[PBE0-D3(BJ)/SMD//B3LYP-D4] the aqueous cleavage of the Si-O bond of Si(OCH2CH3)3-OCH2CH3 by water, 3 further explicit waters, in pure water, associative path (remark: this method missed its lab check): Gibbs energy barrier at 25 °C (largest rise from the reactants or any minimum reached first) = 98.9 kJ/mol, log10 of the Eyring rate per bond in s⁻¹ (25 °C, in pure water) = -4.5
[ωB97M-V/C-PCM//B3LYP-D4] the aqueous cleavage of the Si-O bond of SiF3-OSO2OH (a cluster model of SiO2 in sulfuric acid) by H3PO4, 3 further explicit waters, etchant at 1 mol/L, associative path (remark: this method missed its lab check): Gibbs energy barrier at 25 °C (largest rise from the reactants or any minimum reached first) = 39.4 kJ/mol, log10 of the Eyring rate per bond in s⁻¹ (25 °C, 1 mol/L of etchant) = 5.9
[r2SCAN-D4/SMD//B3LYP-D4] aqueous cleavage of the Ge-O bond of Ge(GeH3)3-OGeH3 (a cluster model of germanium's native oxide) by water, neat H₂O, direct path not via an adduct, 3 added explicit H₂O (remark: this method missed its lab check): Gibbs energy barrier at 25 °C (largest rise from the reactants or any minimum reached first) = 92.4 kJ/mol, log10 of the Eyring rate per bond in s⁻¹ (25 °C, in pure water) = -3.4
[ωB97M-V/C-PCM//B3LYP-D4] breaking in water of the tungsten–oxygen bond of WO₂(OH)-OWO₂OH, a cluster mimicking WO₃, by NH₂OH binding through its own oxygen, 3 additional explicit water molecules, 1 M etchant, pathway in which the metal first binds the incoming group (remark: this method missed its lab check; rough, as its top isn't a saddle; B3LYP-D4 and ωB97M-V disagree, so the saddle may be misplaced; the metal has fewer neighbors than in many solids, so may react far more easily than its film; the metal may hold too few waters; ωB97M-V's barriers on metals are below measured ones; forms with a further bridge, which can be much lower, were left out): Gibbs energy barrier at 25 °C (largest rise from the reactants or any minimum reached first) = 103.1 kJ/mol, log10 of the Eyring rate per bond in s⁻¹ (25 °C, 1 mol/L of etchant) = -5.3
[ωB97M-V/SMD//B3LYP-D4] Si-O hydrolysis aided by H₂PO₄⁻ (aqueous, SiO₂ modeled as the cluster SiF₃-OSi(OH)₃), etchant conc. 1 M, 3 added explicit waters, 2nd alternate to the lowest path located, associative type (remark: this method missed its lab check; the vibrations don't confirm a saddle): Gibbs energy barrier at 25 °C (largest rise from the reactants or any minimum reached first) = 53.8 kJ/mol
[ωB97M-V/SMD//B3LYP-D4] oxidation of the Al–Sb bond in the AlSb cluster model Al(OH)₂(H₂O)-SbH₂ by H₂O₂ in aqueous solution, +3 explicit H₂O, c(etchant) = 1 mol/L, stepwise oxidation, alternative to the most favorable path found (remark: this method missed its lab check; the metal has fewer neighbors than in many solids, so may react far more easily than its film; the metal may hold too few waters; ωB97M-V's barriers on metals are below measured ones): Gibbs energy barrier at 25 °C (largest rise from the reactants or any minimum reached first) = 64.3 kJ/mol
[ωB97M-V/C-PCM//B3LYP-D4] water-induced Si–H scission in Si(OH)F₂-H under aqueous conditions, model with 3 extra explicit waters, reacting associatively in pure water (remark: this method missed its lab check): Gibbs energy barrier at 25 °C (largest rise from the reactants or any minimum reached first) = 84.6 kJ/mol, log10 of the Eyring rate per bond in s⁻¹ (25 °C, in pure water) = -2.0
[ωB97M-V/C-PCM//B3LYP-D4] aqueous oxidation of the Si-B bond of SiH2(OH)-BH3⁻ (a cluster model of boron-doped silicon) by H2O2, concerted oxidation with 3 additional explicit waters, etchant concentration 1 mol L⁻¹ (remark: this method missed its lab check; B3LYP-D4 and ωB97M-V disagree, so the saddle may be misplaced; probably too high, as this functional overestimates saddles with a long O-O bond): Gibbs energy barrier at 25 °C (largest rise from the reactants or any minimum reached first) = 136.1 kJ/mol, log10 of the Eyring rate per bond in s⁻¹ (25 °C, 1 mol/L of etchant) = -11.0
[ωB97M-V/C-PCM//B3LYP-D4] H₃PO₄-promoted aqueous-phase hydrolysis of the Si-O linkage in the SiF₃-OSi(OH)₂F cluster representing SiO₂, associative attack at 1 molar etchant, with 3 more water molecules included explicitly (remark: this method missed its lab check; rough, as its top isn't a saddle): Gibbs energy barrier at 25 °C (largest rise from the reactants or any minimum reached first) = 51.6 kJ/mol, log10 of the Eyring rate per bond in s⁻¹ (25 °C, 1 mol/L of etchant) = 3.7
[LC-ωPBE-D3(BJ)/SMD//B3LYP-D4] cleavage of the Ge–Si bond by HCl in water for the Ge(SiH₃)(OH)₂-SiH₃ cluster model of SiGe, reactants plus 3 explicit H2O, preformed etchant complex conc. 1 M, direct non-adduct route (remark: this method missed its lab check; ωB97M-V's barriers for Ge and SiGe are far above those from measured etch rates): Gibbs energy barrier at 25 °C (largest rise from the reactants or any minimum reached first, even off the path) = 157.9 kJ/mol, log10 of the Eyring rate per bond in s⁻¹ (25 °C, 1 mol/L of preassociated etchant) = -14.9
[DLPNO-CCSD(T)/CBS//B3LYP-D4 plus ωB97M-V/SMD solvation] reaction of the OH⁻ anion with SiF₃–SnH₃ (model compound for SiGeSn) that cleaves the Si–Sn linkage in water, associative attack at 1 molar etchant, with 3 more water molecules included explicitly (remark: this method missed its lab check; rough, as its top isn't a saddle): Gibbs energy barrier at 25 °C (largest rise from the reactants or any minimum reached first) = 38.2 kJ/mol, log10 of the Eyring rate per bond in s⁻¹ (25 °C, 1 mol/L of etchant) = 6.1
[ωB97M-V/SMD//B3LYP-D4] Si–Ge bond cleavage in SiH₂(OH)-Ge(GeH₃)₃ (a cluster model of SiGe) by F⁻ in aqueous solution, associative attack at 1 molar etchant, with 3 more water molecules included explicitly (remark: this method missed its lab check; ωB97M-V's barriers for Ge and SiGe are far above those from measured etch rates): Gibbs energy barrier at 25 °C (largest rise from the reactants or any minimum reached first) = 47.7 kJ/mol, log10 of the Eyring rate per bond in s⁻¹ (25 °C, 1 mol/L of etchant) = 4.4, log10 of the second-order Eyring rate constant per bond in L mol⁻¹ s⁻¹ (25 °C, dilute limit) = 4.4
[LC-ωPBE-D3(BJ)/SMD//B3LYP-D4] the aqueous cleavage of the Si-O bond of Si(CH3)3-OH (a cluster model of a low-k organosilicate) by HF, 3 further explicit waters, etchant at 1 mol/L, direct path with no adduct (remark: this method missed its lab check): Gibbs energy barrier at 25 °C (largest rise from the reactants or any minimum reached first) = 95.2 kJ/mol, log10 of the Eyring rate per bond in s⁻¹ (25 °C, 1 mol/L of etchant) = -3.9
[ωB97M-V/C-PCM//B3LYP-D4] the aqueous cleavage of the Mo-O bond of MoO2(OH)-OMoO2OH (a cluster model of MoO3) by HO2⁻ (keeping its O-O bond), 3 further explicit waters, etchant at 1 mol/L, a path on which the metal first binds the new group (remark: this method missed its lab check; the vibrations don't confirm a saddle; the metal has fewer neighbors than in many solids, so may react far more easily than its film; the metal may hold too few waters; ωB97M-V's barriers on metals are below measured ones; forms with a further bridge, which can be much lower, were left out): Gibbs energy barrier at 25 °C (largest rise from the reactants or any minimum reached first) = 43.3 kJ/mol, log10 of the Eyring rate per bond in s⁻¹ (25 °C, 1 mol/L of etchant) = 5.2
[PBE0-D3(BJ)/SMD//B3LYP-D4] aqueous cleavage of the Si-H bond of Si-H on the dimer of a nine-atom cage cut from Si(100) and capped with H (a cluster model of silicon) by HF2⁻, associative attack at 1 molar etchant, with 3 more water molecules included explicitly (remark: this method missed its lab check): Gibbs energy barrier at 25 °C (largest rise from the reactants or any minimum reached first) = 107.9 kJ/mol, log10 of the Eyring rate per bond in s⁻¹ (25 °C, 1 mol/L of etchant) = -6.1
[PBE0-D3(BJ)/SMD//B3LYP-D4] reaction of the HF₂⁻ anion with GeH(SiH₃)(OH)–SiH₃ (model compound for SiGe) that cleaves the Ge–Si linkage in water, 3 more waters included explicitly, 1 mol dm⁻³ etchant, proceeds directly with no adduct (remark: this method missed its lab check; ωB97M-V's barriers for Ge and SiGe are far above those from measured etch rates): Gibbs energy barrier at 25 °C (largest rise from the reactants or any minimum reached first) = 144.2 kJ/mol, log10 of the Eyring rate per bond in s⁻¹ (25 °C, 1 mol/L of etchant) = -12.5
[r2SCAN-D4/SMD//B3LYP-D4] aqueous cleavage of the Ga-O bond of Ga(OH)2(H2O)-OZn(OH)(H2O)2 (a cluster model of an oxide of In, Ga, Zn or Sn, such as IGZO or ITO) by H2O2 (keeping its O-O bond), 3 additional explicit water molecules, 1 M etchant, pathway in which the metal first binds the incoming group (remark: this method missed its lab check; the metal has fewer neighbors than in many solids, so may react far more easily than its film; the metal may hold too few waters; ωB97M-V's barriers on metals are below measured ones; forms with a further bridge, which can be much lower, were left out): Gibbs energy barrier at 25 °C (largest rise from the reactants or any minimum reached first) = 50.7 kJ/mol, log10 of the Eyring rate per bond in s⁻¹ (25 °C, 1 mol/L of etchant) = 3.9
[DLPNO-CCSD(T)/CBS//B3LYP-D4 plus ωB97M-V/SMD solvation] bond-cleaving attack of HF, accompanied by HCl, on the Si–N bond of the Si3N4 cluster model Si(NH₂)₃-NH₂ in water, extra explicit H2O: 3, etchant: 1 mol/L, preassociated, mechanism: associative (remark: this method missed its lab check; ωB97M-V's Si-N barriers are far below those from measured etch rates): Gibbs energy barrier at 25 °C (largest rise from the reactants or any minimum reached first) = 43.2 kJ/mol, log10 of the Eyring rate per bond in s⁻¹ (25 °C, 1 mol/L of preassociated etchant) = 5.2
[LC-ωPBE-D3(BJ)/SMD//B3LYP-D4] cleavage of the Ge–Si bond by HF in water for the GeF₃-SiH₃ cluster model of SiGe, with 3 extra explicit water molecules and 1 M etchant, via an associative route other than the lowest route identified (remark: this method missed its lab check; ωB97M-V's barriers for Ge and SiGe are far above those from measured etch rates): Gibbs energy barrier at 25 °C (largest rise from the reactants or any minimum reached first) = 185.3 kJ/mol
[PBE0-D3(BJ)/SMD//B3LYP-D4] aqueous cleavage of the B-N bond of B(OH)2-NHBH2 (a cluster model of boron nitride) by HF2⁻, associative attack at 1 molar etchant, with 3 more water molecules included explicitly (remark: this method missed its lab check): Gibbs energy barrier at 25 °C (largest rise from the reactants or any minimum reached first) = 66.3 kJ/mol, log10 of the Eyring rate per bond in s⁻¹ (25 °C, 1 mol/L of etchant) = 1.2
[r2SCAN-D4/SMD//B3LYP-D4] reaction Si(SiH₃)₃-SiH₃ + HF₂⁻ (Si-Si cleavage, aqueous, Si cluster model), associative attack at 1 molar etchant, with 3 more water molecules included explicitly (remark: this method missed its lab check): Gibbs energy barrier at 25 °C (largest rise from the reactants or any minimum reached first) = 136.7 kJ/mol, log10 of the Eyring rate per bond in s⁻¹ (25 °C, 1 mol/L of etchant) = -11.1
[LC-ωPBE-D3(BJ)/SMD//B3LYP-D4] the aqueous cleavage of the Si-O bond of Si(OSiH3)(OH)2-OSiH3 (a cluster model of SiO2) by HF, no further explicit waters, etchant at 1 mol/L, associative path (remark: this method missed its lab check): Gibbs energy barrier at 25 °C (largest rise from the reactants or any minimum reached first) = 101.9 kJ/mol, log10 of the Eyring rate per bond in s⁻¹ (25 °C, 1 mol/L of etchant) = -5.1
[r2SCAN-D4/SMD//B3LYP-D4] the aqueous cleavage of the Ge-H bond of GeH(GeH3)2-H (a cluster model of germanium) by HF with H3O⁺, 3 further explicit waters, etchant at 1 mol/L, its parts already together, direct path with no adduct (remark: this method missed its lab check; ωB97M-V's barriers for Ge and SiGe are far above those from measured etch rates): Gibbs energy barrier at 25 °C (largest rise from the reactants or any minimum reached first) = 121.1 kJ/mol, log10 of the Eyring rate per bond in s⁻¹ (25 °C, 1 mol/L of preassociated etchant) = -8.4
[ωB97M-V/SMD//B3LYP-D4] Ge-H cleavage reaction between the HF₂⁻ anion and SiGe in aqueous media (cluster model: Ge(SiH₃)₃-H), 3 more waters included explicitly, 1 mol dm⁻³ etchant, proceeds directly with no adduct (remark: this method missed its lab check; ωB97M-V's barriers for Ge and SiGe are far above those from measured etch rates): Gibbs energy barrier at 25 °C (largest rise from the reactants or any minimum reached first) = 138.9 kJ/mol, log10 of the Eyring rate per bond in s⁻¹ (25 °C, 1 mol/L of etchant) = -11.5, log10 of the second-order Eyring rate constant per bond in L mol⁻¹ s⁻¹ (25 °C, dilute limit) = -11.5